Ga2PSb in P3m1, (11-20) facet, 4.1 Å film by HSE12+SOC -> EA 3.5 eV
Ga2Ti2O7 in P2_1/c, (010) facet, 4.9 Å film by GAM -> EA 4.2 eV
Ba2MgAs2 in Cmc2_1, (100) facet, 9.1 Å film by PBEsol -> EA 2.7 eV
CsClF6 in R-3, (11-20) facet, 3.9 Å film by LDA -> EA 5.5 eV
Tl5Br4I in I4/mmm, (110) surface, 10.0 Å film by r2SCAN -> EA 2.8 eV
gallium tantalate (GaTaO4) in C2/m, (110) facet, 3.6 Å film by PBEsol -> EA 3.7 eV
Ge4S2SeTe in P2_1/m, (010) facet, 5.9 Å film by HSE06 -> EA 4.0 eV
potassium azide (KN3) in R-3m, (10-10) facet, 10.7 Å film by r2SCAN -> EA 1.4 eV